Relaxed structures from a DFT study of the reaction GeCl4(g) → GeCl3* + Cl* (dissociative adsorption; GeCl3 goes to the Ge atom and Cl to the Sn atom) at the two atoms of one dimer (bare Ge and bare Sn) on otherwise H-covered Ge(001)-2×1

They can include metastable forms and reference structures, such as a clean host or a free molecule. Learned potentials proposed many of the starting structures, and made any amorphous part.

A slab (Cl4Ge112H46Sn), relaxed in r2SCAN+rVV10 with the first 64 atoms held:
163
Lattice="16.001 0 0 0 16.001 0 0 0 27.5" pbc="T T F"
H 2 0.829 6
H 6 0.829 6
H 10.001 0.829 6
H 14.001 0.829 6
H 2 3.171 6
H 6 3.171 6
H 10.001 3.171 6
H 14.001 3.171 6
H 2 4.829 6
H 6 4.829 6
H 10.001 4.829 6
H 14.001 4.829 6
H 2 7.171 6
H 6 7.171 6
H 10.001 7.171 6
H 14.001 7.171 6
H 2 8.83 6
H 6 8.83 6
H 10.001 8.83 6
H 14.001 8.83 6
H 2 11.172 6
H 6 11.172 6
H 10.001 11.172 6
H 14.001 11.172 6
H 2 12.83 6
H 6 12.83 6
H 10.001 12.83 6
H 14.001 12.83 6
H 2 15.172 6
H 6 15.172 6
H 10.001 15.172 6
H 14.001 15.172 6
Ge 2 2 7
Ge 6 2 7
Ge 10.001 2 7
Ge 14.001 2 7
Ge 2 6 7
Ge 6 6 7
Ge 10.001 6 7
Ge 14.001 6 7
Ge 2 10.001 7
Ge 6 10.001 7
Ge 10.001 10.001 7
Ge 14.001 10.001 7
Ge 2 14.001 7
Ge 6 14.001 7
Ge 10.001 14.001 7
Ge 14.001 14.001 7
Ge 0 2 8.414
Ge 4 2 8.414
Ge 8.001 2 8.414
Ge 12.001 2 8.414
Ge 0 6 8.414
Ge 4 6 8.414
Ge 8.001 6 8.414
Ge 12.001 6 8.414
Ge 0 10.001 8.414
Ge 4 10.001 8.414
Ge 8.001 10.001 8.414
Ge 12.001 10.001 8.414
Ge 0 14.001 8.414
Ge 4 14.001 8.414
Ge 8.001 14.001 8.414
Ge 12.001 14.001 8.414
Ge 4.031 0.001 9.822
Ge 7.968 0 9.819
Ge 12.036 0.001 9.818
Ge 15.971 0.001 9.818
Ge 4.028 3.999 9.818
Ge 7.973 4.002 9.825
Ge 12.035 4.001 9.823
Ge 15.969 4 9.82
Ge 4.028 8.002 9.821
Ge 7.975 8.002 9.825
Ge 12.042 8.002 9.824
Ge 15.966 8.001 9.825
Ge 4.025 12.001 9.82
Ge 7.97 11.997 9.828
Ge 12.024 11.995 9.832
Ge 15.965 12.001 9.822
Ge 1.999 0.004 11.146
Ge 10.002 0 11.137
Ge 1.999 4.001 11.147
Ge 1.996 12.001 11.149
Ge 10.004 4 11.156
Ge 1.999 8.003 11.15
Ge 10.01 8.001 11.152
Ge 9.992 11.983 11.176
Ge 6 0.003 11.318
Ge 14.006 0.002 11.313
Ge 5.997 3.993 11.31
Ge 14.005 4.002 11.319
Ge 6.001 8.005 11.313
Ge 14.005 8 11.334
Ge 5.994 12.009 11.315
Ge 13.999 11.997 11.322
Ge 2 2.002 12.511
Ge 10.005 1.993 12.507
Ge 2.002 6.001 12.511
Ge 10.062 6.011 12.525
Ge 2 10.002 12.517
Ge 1.996 14.004 12.507
Ge 10.006 14.007 12.504
Ge 10.039 9.969 12.567
Ge 6.001 2.001 12.782
Ge 14.003 1.998 12.775
Ge 5.984 5.999 12.759
Ge 13.991 5.991 12.789
Ge 5.979 10.007 12.774
Ge 13.983 10.006 12.793
Ge 5.999 14.005 12.78
Ge 13.999 14.006 12.771
Ge 8.106 5.969 14.03
Ge 0.117 2.003 14.07
Ge 3.883 2.002 14.07
Ge 8.122 2.003 14.067
Ge 11.888 1.989 14.063
Ge 0.115 6 14.063
Ge 3.882 6.001 14.073
Ge 11.913 6.062 14.135
Ge 0.109 10 14.064
Ge 3.877 10.005 14.089
Ge 8.072 10.038 14.103
Ge 0.112 14.007 14.064
Ge 3.878 14.009 14.063
Ge 8.123 14.014 14.057
Ge 11.888 14.014 14.063
Ge 11.91 9.935 14.154
Ge 8.988 7.993 15.07
Ge 0.75 0.002 15.329
Ge 3.245 0.003 15.331
Ge 8.759 0.005 15.331
Ge 11.254 0.001 15.329
Ge 0.753 4.004 15.33
Ge 3.249 4 15.333
Ge 8.795 3.999 15.318
Ge 11.291 4.002 15.299
Ge 0.745 8 15.326
Ge 3.241 7.997 15.338
Ge 0.735 12.003 15.322
Ge 3.227 12.018 15.326
Ge 8.797 12.037 15.328
Ge 11.291 12.004 15.304
Sn 11.572 7.986 16.007
H 8.231 4.029 16.75
H 0.216 -0.001 16.773
H 11.788 0 16.771
H 0.221 4.003 16.774
H 3.788 4.003 16.774
H 11.783 3.97 16.759
H 0.212 7.997 16.77
H 3.767 7.98 16.785
H 0.209 12.007 16.768
H 11.78 12.043 16.766
H 3.736 12.054 16.778
H 8.249 12.068 16.763
H 3.783 15.999 16.772
H 8.218 15.999 16.772
Cl 7.225 7.243 17.419
Cl 5.814 10.374 17.702
Ge 7.129 9.006 18.63
Cl 9.077 9.811 18.774
Cl 6.408 8.479 20.544

A slab (Cl4Ge112H46Sn), relaxed in r2SCAN+rVV10 with the first 64 atoms held:
163
Lattice="16.001 0 0 0 16.001 0 0 0 27.5" pbc="T T F"
H 2 0.829 6
H 6 0.829 6
H 10.001 0.829 6
H 14.001 0.829 6
H 2 3.171 6
H 6 3.171 6
H 10.001 3.171 6
H 14.001 3.171 6
H 2 4.829 6
H 6 4.829 6
H 10.001 4.829 6
H 14.001 4.829 6
H 2 7.171 6
H 6 7.171 6
H 10.001 7.171 6
H 14.001 7.171 6
H 2 8.83 6
H 6 8.83 6
H 10.001 8.83 6
H 14.001 8.83 6
H 2 11.172 6
H 6 11.172 6
H 10.001 11.172 6
H 14.001 11.172 6
H 2 12.83 6
H 6 12.83 6
H 10.001 12.83 6
H 14.001 12.83 6
H 2 15.172 6
H 6 15.172 6
H 10.001 15.172 6
H 14.001 15.172 6
Ge 2 2 7
Ge 6 2 7
Ge 10.001 2 7
Ge 14.001 2 7
Ge 2 6 7
Ge 6 6 7
Ge 10.001 6 7
Ge 14.001 6 7
Ge 2 10.001 7
Ge 6 10.001 7
Ge 10.001 10.001 7
Ge 14.001 10.001 7
Ge 2 14.001 7
Ge 6 14.001 7
Ge 10.001 14.001 7
Ge 14.001 14.001 7
Ge 0 2 8.414
Ge 4 2 8.414
Ge 8.001 2 8.414
Ge 12.001 2 8.414
Ge 0 6 8.414
Ge 4 6 8.414
Ge 8.001 6 8.414
Ge 12.001 6 8.414
Ge 0 10.001 8.414
Ge 4 10.001 8.414
Ge 8.001 10.001 8.414
Ge 12.001 10.001 8.414
Ge 0 14.001 8.414
Ge 4 14.001 8.414
Ge 8.001 14.001 8.414
Ge 12.001 14.001 8.414
Ge 4.031 0 9.823
Ge 7.968 0 9.821
Ge 12.034 0 9.821
Ge 15.97 0 9.821
Ge 4.027 3.999 9.819
Ge 7.972 4.002 9.825
Ge 12.03 4.002 9.826
Ge 15.967 4 9.821
Ge 4.027 8 9.82
Ge 7.976 8.001 9.823
Ge 12.043 8 9.824
Ge 15.964 8.001 9.825
Ge 4.026 12.002 9.819
Ge 7.972 11.999 9.826
Ge 12.03 11.998 9.827
Ge 15.967 12.002 9.821
Ge 1.999 0 11.149
Ge 10 0 11.143
Ge 1.997 4 11.148
Ge 1.998 8.001 11.148
Ge 10.01 8 11.149
Ge 1.997 12.001 11.148
Ge 9.999 4.007 11.164
Ge 9.999 11.993 11.164
Ge 6 0 11.319
Ge 14.005 0 11.318
Ge 5.996 3.992 11.311
Ge 14.001 4.002 11.321
Ge 6.001 8 11.308
Ge 14.004 8 11.336
Ge 5.995 12.009 11.311
Ge 14.002 11.999 11.321
Ge 1.998 2 12.512
Ge 10.003 1.996 12.511
Ge 1.998 6 12.51
Ge 10.047 6.02 12.539
Ge 1.999 10.001 12.511
Ge 10.048 9.98 12.539
Ge 1.998 14.001 12.512
Ge 10.003 14.005 12.511
Ge 5.999 1.999 12.783
Ge 14 1.999 12.778
Ge 5.982 5.998 12.761
Ge 13.985 5.991 12.793
Ge 5.982 10.003 12.76
Ge 13.985 10.009 12.792
Ge 5.999 14.002 12.783
Ge 14 14.002 12.778
Ge 0.116 2.001 14.071
Ge 3.881 1.999 14.07
Ge 8.119 1.999 14.068
Ge 11.884 1.991 14.069
Ge 0.112 5.998 14.064
Ge 3.879 5.998 14.073
Ge 8.091 5.968 14.057
Ge 11.904 6.062 14.141
Ge 11.905 9.939 14.141
Ge 0.112 10.003 14.064
Ge 3.879 10.003 14.073
Ge 8.091 10.033 14.057
Ge 0.116 14 14.071
Ge 3.881 14.002 14.07
Ge 8.119 14.002 14.068
Ge 11.885 14.01 14.069
Ge 8.982 8.001 15.066
Ge 0.751 0 15.331
Ge 3.246 0 15.332
Ge 8.755 0 15.334
Ge 11.251 0 15.332
Ge 0.751 4.003 15.33
Ge 3.247 3.998 15.333
Ge 8.785 3.991 15.329
Ge 11.282 4.003 15.308
Ge 0.744 8 15.323
Ge 3.24 8 15.329
Ge 0.751 11.998 15.33
Ge 3.247 12.003 15.333
Ge 8.785 12.01 15.329
Ge 11.282 11.998 15.308
Sn 11.575 8.001 16
H 0.218 -0.001 16.774
H 3.784 0.001 16.774
H 8.216 0 16.775
H 11.784 0.001 16.775
H 0.218 4.002 16.774
H 3.786 4.002 16.774
H 8.218 4.009 16.76
H 11.776 3.973 16.768
H 0.216 8 16.769
H 3.766 8.001 16.776
H 0.218 11.998 16.774
H 3.786 12.001 16.774
H 8.218 11.991 16.759
H 11.776 12.029 16.768
Cl 6.982 8.006 17.329
Cl 9.435 6.263 19.011
Cl 9.442 9.745 19.006
Ge 8.247 8.006 19.058
Cl 7.023 8.011 20.777

A slab (Cl4Ge112H46Sn), relaxed in r2SCAN+rVV10 with the first 64 atoms held:
163
Lattice="16.001 0 0 0 16.001 0 0 0 27.5" pbc="T T F"
H 2 0.829 6
H 6 0.829 6
H 10.001 0.829 6
H 14.001 0.829 6
H 2 3.171 6
H 6 3.171 6
H 10.001 3.171 6
H 14.001 3.171 6
H 2 4.829 6
H 6 4.829 6
H 10.001 4.829 6
H 14.001 4.829 6
H 2 7.171 6
H 6 7.171 6
H 10.001 7.171 6
H 14.001 7.171 6
H 2 8.83 6
H 6 8.83 6
H 10.001 8.83 6
H 14.001 8.83 6
H 2 11.172 6
H 6 11.172 6
H 10.001 11.172 6
H 14.001 11.172 6
H 2 12.83 6
H 6 12.83 6
H 10.001 12.83 6
H 14.001 12.83 6
H 2 15.172 6
H 6 15.172 6
H 10.001 15.172 6
H 14.001 15.172 6
Ge 2 2 7
Ge 6 2 7
Ge 10.001 2 7
Ge 14.001 2 7
Ge 2 6 7
Ge 6 6 7
Ge 10.001 6 7
Ge 14.001 6 7
Ge 2 10.001 7
Ge 6 10.001 7
Ge 10.001 10.001 7
Ge 14.001 10.001 7
Ge 2 14.001 7
Ge 6 14.001 7
Ge 10.001 14.001 7
Ge 14.001 14.001 7
Ge 0 2 8.414
Ge 4 2 8.414
Ge 8.001 2 8.414
Ge 12.001 2 8.414
Ge 0 6 8.414
Ge 4 6 8.414
Ge 8.001 6 8.414
Ge 12.001 6 8.414
Ge 0 10.001 8.414
Ge 4 10.001 8.414
Ge 8.001 10.001 8.414
Ge 12.001 10.001 8.414
Ge 0 14.001 8.414
Ge 4 14.001 8.414
Ge 8.001 14.001 8.414
Ge 12.001 14.001 8.414
Ge 4.03 0 9.821
Ge 7.968 0 9.819
Ge 12.04 0 9.818
Ge 15.972 0 9.819
Ge 4.027 3.999 9.819
Ge 7.972 4.003 9.825
Ge 12.029 4.004 9.828
Ge 15.968 3.999 9.82
Ge 4.029 8.001 9.821
Ge 7.977 8.001 9.825
Ge 12.043 8.001 9.827
Ge 15.964 8.001 9.824
Ge 4.026 12.002 9.819
Ge 7.972 11.998 9.826
Ge 12.028 11.995 9.83
Ge 15.967 12.002 9.82
Ge 2.001 0 11.149
Ge 10.005 0 11.132
Ge 1.998 4 11.147
Ge 1.998 8.001 11.147
Ge 1.997 12.002 11.147
Ge 9.997 4.012 11.167
Ge 10.008 8 11.156
Ge 9.995 11.987 11.17
Ge 5.999 0.001 11.315
Ge 14.008 0 11.316
Ge 5.996 3.993 11.31
Ge 14.004 4.002 11.32
Ge 6.003 8.001 11.311
Ge 14.006 8.001 11.337
Ge 5.996 12.009 11.311
Ge 14.003 11.999 11.32
Ge 2 2 12.511
Ge 10.008 1.993 12.502
Ge 1.999 6 12.509
Ge 1.998 10.001 12.509
Ge 2 14.001 12.511
Ge 10.009 14.008 12.501
Ge 10.046 6.025 12.552
Ge 10.044 9.972 12.559
Ge 5.998 1.999 12.778
Ge 14.004 1.998 12.776
Ge 5.983 5.997 12.763
Ge 13.991 5.99 12.791
Ge 5.982 10.005 12.763
Ge 13.99 10.011 12.792
Ge 5.998 14.004 12.777
Ge 14.004 14.003 12.776
Ge 8.123 14.013 14.049
Ge 0.118 2.001 14.071
Ge 3.883 1.999 14.07
Ge 8.123 1.992 14.053
Ge 11.888 1.989 14.063
Ge 0.116 5.999 14.065
Ge 3.879 5.998 14.07
Ge 8.081 5.971 14.083
Ge 11.915 6.059 14.143
Ge 11.915 9.942 14.148
Ge 0.116 10.002 14.065
Ge 3.878 10.003 14.07
Ge 8.075 10.032 14.092
Ge 0.118 14.001 14.071
Ge 3.883 14.002 14.07
Ge 11.888 14.013 14.063
Ge 9.006 8 15.059
Ge 0.753 0 15.331
Ge 3.249 0 15.332
Ge 8.758 0.001 15.327
Ge 11.253 0.001 15.328
Ge 0.753 4.003 15.33
Ge 3.249 3.998 15.332
Ge 8.794 3.975 15.317
Ge 11.29 3.999 15.306
Ge 0.751 8 15.325
Ge 3.249 8.001 15.328
Ge 0.753 11.999 15.33
Ge 3.249 12.003 15.332
Ge 8.792 12.033 15.316
Ge 11.288 12.004 15.307
Sn 11.574 7.998 15.993
H 8.221 3.957 16.745
H 8.215 12.06 16.742
H 0.22 0 16.774
H 3.786 0.001 16.773
H 8.212 -0.001 16.765
H 11.786 0.001 16.771
H 0.22 4.001 16.773
H 3.789 4.002 16.773
H 11.778 3.962 16.766
H 0.22 7.999 16.769
H 3.787 8.001 16.77
H 0.22 11.999 16.774
H 3.789 12 16.772
H 11.773 12.044 16.768
Cl 8.296 6.436 18.258
Cl 8.697 9.853 18.445
Ge 8.831 8.043 19.54
Cl 10.798 7.765 20.255
Cl 7.485 8.108 21.17

A slab (Cl4Ge112H46Sn), relaxed in r2SCAN+rVV10 with the first 64 atoms held:
163
Lattice="16.001 0 0 0 16.001 0 0 0 27.5" pbc="T T F"
H 2 0.829 6
H 6 0.829 6
H 10.001 0.829 6
H 14.001 0.829 6
H 2 3.171 6
H 6 3.171 6
H 10.001 3.171 6
H 14.001 3.171 6
H 2 4.829 6
H 6 4.829 6
H 10.001 4.829 6
H 14.001 4.829 6
H 2 7.171 6
H 6 7.171 6
H 10.001 7.171 6
H 14.001 7.171 6
H 2 8.83 6
H 6 8.83 6
H 10.001 8.83 6
H 14.001 8.83 6
H 2 11.172 6
H 6 11.172 6
H 10.001 11.172 6
H 14.001 11.172 6
H 2 12.83 6
H 6 12.83 6
H 10.001 12.83 6
H 14.001 12.83 6
H 2 15.172 6
H 6 15.172 6
H 10.001 15.172 6
H 14.001 15.172 6
Ge 2 2 7
Ge 6 2 7
Ge 10.001 2 7
Ge 14.001 2 7
Ge 2 6 7
Ge 6 6 7
Ge 10.001 6 7
Ge 14.001 6 7
Ge 2 10.001 7
Ge 6 10.001 7
Ge 10.001 10.001 7
Ge 14.001 10.001 7
Ge 2 14.001 7
Ge 6 14.001 7
Ge 10.001 14.001 7
Ge 14.001 14.001 7
Ge 0 2 8.414
Ge 4 2 8.414
Ge 8.001 2 8.414
Ge 12.001 2 8.414
Ge 0 6 8.414
Ge 4 6 8.414
Ge 8.001 6 8.414
Ge 12.001 6 8.414
Ge 0 10.001 8.414
Ge 4 10.001 8.414
Ge 8.001 10.001 8.414
Ge 12.001 10.001 8.414
Ge 0 14.001 8.414
Ge 4 14.001 8.414
Ge 8.001 14.001 8.414
Ge 12.001 14.001 8.414
Ge 4.029 0 9.822
Ge 7.964 0 9.82
Ge 12.033 0 9.823
Ge 15.97 0 9.822
Ge 4.026 3.998 9.819
Ge 7.968 4 9.821
Ge 12.031 4.002 9.826
Ge 15.975 3.998 9.818
Ge 4.03 8 9.824
Ge 7.973 8 9.828
Ge 12.037 8 9.826
Ge 15.971 8.001 9.826
Ge 4.026 12.002 9.819
Ge 7.967 12.001 9.821
Ge 12.031 11.999 9.826
Ge 15.975 12.004 9.818
Ge 9.996 0 11.141
Ge 1.998 0 11.152
Ge 1.999 4.001 11.152
Ge 9.996 4.003 11.155
Ge 2 8.001 11.156
Ge 10.008 8 11.159
Ge 1.999 12 11.152
Ge 9.995 11.998 11.154
Ge 5.997 0 11.319
Ge 14.004 0 11.32
Ge 5.994 3.991 11.309
Ge 14.011 3.991 11.312
Ge 6 8 11.322
Ge 14.003 8.001 11.33
Ge 5.994 12.01 11.309
Ge 14.011 12.01 11.312
Ge 1.998 2 12.514
Ge 9.996 1.996 12.509
Ge 1.999 5.999 12.518
Ge 10.005 6.005 12.534
Ge 1.999 10.002 12.519
Ge 10.006 9.997 12.531
Ge 1.998 14 12.514
Ge 9.995 14.004 12.509
Ge 5.994 1.998 12.781
Ge 14.005 1.997 12.784
Ge 5.981 5.986 12.767
Ge 14.035 5.983 12.775
Ge 5.982 10.015 12.767
Ge 14.036 10.018 12.776
Ge 5.994 14.002 12.782
Ge 14.006 14.004 12.784
Ge 0.12 2.002 14.079
Ge 3.879 2 14.074
Ge 8.113 1.995 14.067
Ge 11.88 1.977 14.063
Ge 11.927 5.895 14.057
Ge 0.13 6.002 14.093
Ge 3.882 5.996 14.074
Ge 8.088 5.957 14.065
Ge 0.13 9.999 14.095
Ge 3.882 10.004 14.074
Ge 8.089 10.044 14.063
Ge 11.926 10.106 14.053
Ge 0.12 13.999 14.078
Ge 3.879 14 14.074
Ge 8.113 14.006 14.069
Ge 11.88 14.024 14.061
Ge 0.752 0 15.336
Ge 3.248 -0.001 15.334
Ge 8.749 0 15.334
Ge 11.242 0 15.333
Ge 11.246 3.945 15.345
Ge 0.753 3.998 15.348
Ge 3.249 3.998 15.339
Ge 8.752 3.98 15.347
Ge 3.267 8 15.332
Ge 8.582 8.001 15.325
Ge 0.755 12.004 15.349
Ge 3.251 12.002 15.34
Ge 8.753 12.019 15.347
Ge 11.246 12.056 15.341
Ge 0.774 7.999 15.352
Sn 11.265 8.002 15.439
H 0.217 -0.001 16.778
H 3.787 0 16.774
H 8.21 0.001 16.774
H 11.786 0 16.771
H 0.217 3.996 16.788
H 3.795 3.998 16.776
H 8.209 3.986 16.784
H 11.789 3.962 16.78
H 0.273 7.995 16.798
H 3.81 7.999 16.769
H 0.22 12.01 16.789
H 3.797 12.005 16.777
H 8.216 12.004 16.786
H 11.788 12.039 16.777
Cl 7.625 8.005 17.289
Ge 12.585 8.026 17.71
Cl 13.921 9.741 17.739
Cl 13.89 6.291 17.806
Cl 11.514 8.074 19.572

A slab (Cl4Ge112H46Sn), relaxed in r2SCAN+rVV10 with the first 64 atoms held:
163
Lattice="16.001 0 0 0 16.001 0 0 0 27.5" pbc="T T F"
H 2 0.829 6
H 6 0.829 6
H 10.001 0.829 6
H 14.001 0.829 6
H 2 3.171 6
H 6 3.171 6
H 10.001 3.171 6
H 14.001 3.171 6
H 2 4.829 6
H 6 4.829 6
H 10.001 4.829 6
H 14.001 4.829 6
H 2 7.171 6
H 6 7.171 6
H 10.001 7.171 6
H 14.001 7.171 6
H 2 8.83 6
H 6 8.83 6
H 10.001 8.83 6
H 14.001 8.83 6
H 2 11.172 6
H 6 11.172 6
H 10.001 11.172 6
H 14.001 11.172 6
H 2 12.83 6
H 6 12.83 6
H 10.001 12.83 6
H 14.001 12.83 6
H 2 15.172 6
H 6 15.172 6
H 10.001 15.172 6
H 14.001 15.172 6
Ge 2 2 7
Ge 6 2 7
Ge 10.001 2 7
Ge 14.001 2 7
Ge 2 6 7
Ge 6 6 7
Ge 10.001 6 7
Ge 14.001 6 7
Ge 2 10.001 7
Ge 6 10.001 7
Ge 10.001 10.001 7
Ge 14.001 10.001 7
Ge 2 14.001 7
Ge 6 14.001 7
Ge 10.001 14.001 7
Ge 14.001 14.001 7
Ge 0 2 8.414
Ge 4 2 8.414
Ge 8.001 2 8.414
Ge 12.001 2 8.414
Ge 0 6 8.414
Ge 4 6 8.414
Ge 8.001 6 8.414
Ge 12.001 6 8.414
Ge 0 10.001 8.414
Ge 4 10.001 8.414
Ge 8.001 10.001 8.414
Ge 12.001 10.001 8.414
Ge 0 14.001 8.414
Ge 4 14.001 8.414
Ge 8.001 14.001 8.414
Ge 12.001 14.001 8.414
Ge 4.03 0 9.823
Ge 7.964 0 9.82
Ge 12.032 0 9.823
Ge 15.97 0 9.822
Ge 4.026 3.997 9.817
Ge 7.969 4.001 9.823
Ge 12.03 4.001 9.825
Ge 15.974 3.998 9.818
Ge 4.032 8.001 9.823
Ge 7.975 8.001 9.83
Ge 12.035 8.001 9.826
Ge 15.97 8 9.826
Ge 4.025 12.003 9.817
Ge 7.968 12.001 9.822
Ge 12.03 11.999 9.825
Ge 15.974 12.003 9.818
Ge 9.995 0.001 11.142
Ge 2 3.998 11.15
Ge 1.999 -0.001 11.15
Ge 9.999 4.005 11.157
Ge 2.002 8 11.153
Ge 10.01 8.001 11.165
Ge 1.999 12 11.151
Ge 9.997 11.998 11.155
Ge 5.998 -0.001 11.321
Ge 14.003 0 11.319
Ge 5.992 3.989 11.307
Ge 14.008 3.99 11.312
Ge 6.001 8.001 11.322
Ge 14 8.001 11.33
Ge 5.991 12.012 11.307
Ge 14.009 12.01 11.311
Ge 1.998 1.999 12.513
Ge 9.995 1.997 12.51
Ge 2.005 5.998 12.513
Ge 10.008 6.005 12.54
Ge 2.003 10.001 12.516
Ge 10.004 10 12.538
Ge 1.999 14 12.514
Ge 9.994 14.005 12.51
Ge 5.996 1.999 12.782
Ge 14.003 1.997 12.784
Ge 5.981 5.982 12.762
Ge 14.031 5.983 12.776
Ge 5.98 10.019 12.764
Ge 14.031 10.018 12.775
Ge 5.996 14.001 12.783
Ge 14.004 14.004 12.784
Ge 0.12 2 14.076
Ge 3.88 1.998 14.073
Ge 8.114 1.998 14.072
Ge 11.878 1.976 14.063
Ge 11.929 5.889 14.074
Ge 0.132 5.999 14.081
Ge 3.883 5.995 14.074
Ge 8.083 5.956 14.059
Ge 0.13 10 14.085
Ge 3.882 10.002 14.075
Ge 8.082 10.048 14.063
Ge 11.925 10.112 14.066
Ge 0.119 13.998 14.077
Ge 3.88 13.999 14.074
Ge 8.115 14.003 14.073
Ge 11.879 14.024 14.061
Ge 0.753 -0.001 15.336
Ge 8.748 0 15.336
Ge 11.241 -0.001 15.334
Ge 0.756 3.997 15.341
Ge 3.251 3.997 15.338
Ge 0.769 7.998 15.341
Ge 3.264 7.999 15.334
Ge 8.584 8 15.3
Ge 0.756 12.002 15.344
Ge 3.251 12.001 15.34
Ge 3.248 15.999 15.335
Ge 11.242 3.937 15.355
Ge 8.748 3.986 15.353
Sn 11.26 8.004 15.448
Ge 8.752 12.017 15.357
Ge 11.247 12.063 15.353
H 0.217 -0.001 16.777
H 3.787 -0.001 16.775
H 8.21 0.001 16.776
H 11.788 -0.001 16.77
H 0.217 3.999 16.78
H 3.792 3.996 16.777
H 8.204 3.993 16.789
H 11.795 3.951 16.786
H 0.246 7.99 16.782
H 3.803 7.999 16.772
H 0.217 12 16.783
H 3.797 11.999 16.777
H 8.208 12.01 16.793
H 11.807 12.052 16.781
Cl 7.625 7.988 17.263
Ge 11.787 8.124 18.01
Cl 13.877 8.388 18.498
Cl 10.763 9.796 18.915
Cl 11.142 6.354 19.061
